Simulation summary

[transition-state theory on ωB97M-V//r²SCAN+rVV10] amorphous HfO2 surface with an OH density of 6.7 nm⁻², HfCl4 adsorbed on a full inhibitor layer of ethanethiol (bound by EtSH + OH* → C2H5S* + H2O; 3.3 per nm²), in-plane cell area 1.19 nm² (remark: not checked against measurements; one patch of a glass that a learned potential made; with estimated vibrations): Arrhenius activation energy of molecular desorption (250 °C) = 1.61 eV, log10 of the rate constant of molecular desorption in s⁻¹ (150 °C) = -0.9, log10 of the rate constant of molecular desorption in s⁻¹ (250 °C) = 2.7, log10 of the rate constant of molecular desorption in s⁻¹ (350 °C) = 5.2
[r²SCAN+rVV10//rev-vdW-DF2] reaction Ti(N(CH3)2)4(g) + Si2H6(g) → TiSi2(s) + 4 CH3NCH2(g) + 5 H2(g) (remark: this method missed its lab check, putting depositions too far uphill): electronic reaction energy = 5.12 eV, reaction free energy with each gas at 1 bar (200 °C) = 0.08 eV, reaction free energy with each gas at 1 bar (300 °C) = -0.81 eV, reaction free energy with each gas at 1 bar (400 °C) = -1.70 eV
[LAK on r²SCAN geometries] Ga2O3 with an amorphous structure, O atom (bonded to 3 Ga; 2.73 Å from the defect) at interstitial H (charge -1; as a hydroxyl; nearest metals Ga at 2.4 Å, Ga at 2.7 Å, Ga at 3.6 Å, Ga at 3.7 Å and Ga at 3.7 Å) (remark: such values missed their lab check; a learned potential made the glass; metals trap two of the electrons, and in HSE06 such forms are almost never as stable as charge +1): quadrupole coupling C_Q of ¹⁷O = 5.42 MHz
[PW6B95-D3(BJ)//ωB97X-D3(BJ)] reactant complex (RC) of HfI4(g) + Si(OH)(OSiH3)3(g) → Hf(OSi(OSiH3)3)I3(g) + HI(g), singlet; second reactant: a molecular model of a lone silanol; surface modeled: silica (remark: not checked against measurements): enthalpy at 298 K relative to the separated reactants = -97.4 kJ/mol
[scalar-relativistic r²SCAN] isolated Mg⁰–Rh⁰ atom pair, lowest state found, V(r)/(Z_1Z_2e²/4πε_0r) (remark: not checked against measurements): screening function (1.8 Å apart) = 0.000234, screening function (2 Å apart) = -0.000186, screening function (2.2 Å apart) = -0.000376
[rev-vdW-DF2] reaction Al(CH3)* → Al* + CH3* on Al/Sc-terminated Al3Sc(111) precovered with 13.8 Al per nm², slab cell with a surface area of 1.16 nm²: Al-C distance in the transition state (breaking bond) = 2.70 Å, magnitude of the transition state's imaginary frequency (rigid slab) = 84 cm-1, net Bader charge on the adsorbate in the transition state = -0.49 e, zero-point correction to the forward barrier = -0.03 eV
[r²SCAN+rVV10//rev-vdW-DF2] AlCl2(a) → AlCl(a) + Cl(a) on the W(110) facet (remark: the same calculation in rev-vdW-DF2 missed its lab check; a pose with a barely broken bond is lower): activation barrier from the adsorbed reactant = 0.05 eV
[LAK on r²SCAN geometries] a-InGaZnO4 (cooling rate 270 K/ps), Ga atom (bonded to 4 O; 3.95 Å from the defect) at an O vacancy (charge +2; the missing O was bonded to 1 In, 2 Ga and 1 Zn; nearest metals Ga at 2.1 Å, In at 2.2 Å, Ga at 2.3 Å, Zn at 2.4 Å and Ga at 3.6 Å) (remark: such values missed their lab check; a learned potential made the glass): quadrupole coupling C_Q of ⁷¹Ga = -9.9 MHz
[r²SCAN ΔSCF] amorphous mixed oxide of indium, gallium and zinc in the atomic proportions 5:1:6, In atom (neighbours O at 2.06, 2.10, 2.20 and 2.28 Å; H at 1.80 Å; nearest metal Zn at 2.97 Å; 1.8 Å from the defect) at an O vacancy holding one H (charge +1; as H on metal; the missing O was bonded to 2 In and 2 Zn; nearest metals Zn at 2.0 Å, In at 2.3 Å, Zn at 2.4 Å, In at 2.5 Å and Zn at 2.9 Å) (remark: not checked against measurements; a learned potential made the glass; without the cell's charged background, about 0.2 eV higher per unit of positive charge): core-level In 3d binding-energy shift (relative to its element's mean in the defect-free film) = 0.11 eV
[ωB97M-V//ωB97X-D3(BJ)] the gas-phase dissociation FeCp(NH2)⁻ → FeCp + NH2⁻ (remark: not checked against measurements; a ground state's spin is unsure): dissociation energy at 0 K = 3.67 eV
[PBEsol on HSE06 geometries] 4H-SiC, arsenic-for-silicon substitution neighboring a vacancy on the carbon sublattice (AsSi–VC), 4H polytype, charge 0, spin 1/2, on the hexagonal site of Si and the quasi-cubic site of C, about Cs symmetry, nucleus: Si with 3 C at 1.87 to 1.98 Å, 3.04 Å from the atom with the most spin, mean of 2 alike (remark: the isotropic part lacks core polarization): isotropic ²⁹Si hyperfine coupling a = -40.3 MHz, axial ²⁹Si hyperfine coupling b (A∥ = a + 2b) = -5.03 MHz
[harmonic transition-state theory on optB88-vdW//rev-vdW-DF2] the reaction Al(C2H5)2* → Al(C2H5)* + C2H5* on Al-terminated γ-TiAl(110) (remark: the same calculation in rev-vdW-DF2 missed its lab check on barriers; no saddle, as the path falls straight to the products; a reactant or product has no intact minimum): log10 of the backward rate constant in s⁻¹ (300 °C, per site at unit coverages) = 10.9